r²SCAN predicts that antiperovskite Nd₃PbN (no spin) has a volume of 25.3 Å³ per atom.
r²SCAN predicts that BaPd₂Al₅ in P4mm, No. 99 has a density of 4.97 g/cm³, an energy above competing phases of 92 meV/atom, a cohesive energy of 4.07 eV/atom and a states at Fermi level of 0.40 per eV per atom.
HSE06 gives InAlSb2 in R3m a lattice thermal conductivity along a at 300 K by the Boltzmann equation in HSE06 of 20.64 W/(m K), a lattice thermal conductivity along b at 300 K by the Boltzmann equation in HSE06 of 20.64 W/(m K), a lattice thermal conductivity along c at 300 K by the Boltzmann equation in HSE06 of 14.76 W/(m K), a free path beyond which half of the heat is carried at 300 K by the Boltzmann equation in HSE06 of 167.0 nm, a mean lattice thermal conductivity with one isotope of each element at 300 K by the Boltzmann equation in HSE06 of 18.90 W/(m K) and a share of the heat-carrying phonons' scattering that is by four-phonon collisions at 300 K by the Boltzmann equation in HSE06 of 15.8 %.
r²SCAN predicts that BeCdGe₂Sb₄ in I4̄, No. 82 has a bulk modulus of 52 GPa.
r²SCAN+rVV10 predicts that Al4B6O15 in R3 has a formation energy of -2.92 eV per atom.
r²SCAN predicts that the (112) surface of LiSrIn4 in Immm has a surface energy of 0.66 J/m².
r²SCANh gives AgIn₃As₂Te₂ in Fmm2, No. 42 a calculated band gap of 0.66 eV.
r²SCAN predicts that Y8C3N in R-3m has a bulk modulus of 68 GPa.
AMSET without the carriers' screening of phonons (r²SCAN's bands fitted to HSE06's, with spin-orbit coupling) predicts that kesterite-type Cu₂ZnSiTe₄ (temperature: 600, bands: hse06, carriers: electrons, doping: 19) has a rate at which polar phonons scatter electrons in the pure crystal at 600 K of 26.6 per ps and a Seebeck coefficient with 10¹⁹ electrons per cm³ at 600 K by AMSET of -291 μV/K.
HSE06 predicts that Ac₂Ga₂Te in R3̄m, No. 166 has a calculated band gap of 0.00 eV.
r²SCAN gives Ce₅Ti₂O₁₂ in C2/m, No. 12 a free path beyond which half of the heat is carried at 300 K by the Boltzmann equation in r2SCAN of 49.9 nm and a share of the heat-carrying phonons' scattering that is by four-phonon collisions at 300 K by the Boltzmann equation in r2SCAN of 7.8 %.
r²SCAN predicts that CaNiRuB₂ in C2/c, No. 15 has a density of 5.49 g/cm³, an energy above competing phases of 24 meV/atom, a cohesive energy of 5.52 eV/atom and a states at Fermi level of 0.25 per eV per atom.
r²SCAN predicts that scheelite-type NaSmMo₂O₈ in I4̄, No. 82 (temperature: 300) has a lattice thermal conductivity along c at 300 K by the Boltzmann equation in r2SCAN of 2.65 W/(m K).
HSE06 predicts that InAlSe₃ in P6₁, No. 169 has a calculated least direct gap of 2.72 eV and a calculated band gap with spin-orbit coupling of 2.58 eV.
HSE06 gives ZnAlPSe in R3m, No. 160 a calculated least direct gap of 3.16 eV.
r²SCAN+U+rVV10 gives CdMn2Cl6 in P-31m a density of 3.42 g/cm³ and an energy above competing phases of 4 meV/atom.
r²SCAN gives TlGaO₂ in Ima2, No. 46 a bulk modulus of 74 GPa.
rev-vdW-DF2 gives Li2ZrN2 in P-3m1 a density of 4.38 g/cm³ and an energy above competing phases of -112 meV/atom.
r²SCAN predicts that the La₃Mg₇Tl₄ (001) surface in C2/m, No. 12 has a work function of 3.54 eV.
r²SCAN predicts that the Ag₂CdSnTe₄ (101) surface in I4̄, No. 82 has a surface energy of 0.26 J/m².
r²SCAN predicts that Bi₃ScS₆ in R3̄, No. 148 has a magnetic moment of 0.00 μB per atom.
r²SCAN predicts that YMo₂Fe₅Co₅ in P1̄, No. 2 has a formation energy of 0.01 eV per atom.
r²SCAN predicts that a (100)-oriented surface of YAP (YAlO₃) has a surface energy of 1.68 J/m².
r²SCAN predicts that rhodplumsite (Rh₃Pb₂S₂) has a root-mean-square Fermi velocity of 3.33 10⁵ m/s, a plasma frequency along a of 2.80 eV, a plasma frequency along b of 2.80 eV and a plasma frequency along c of 2.55 eV.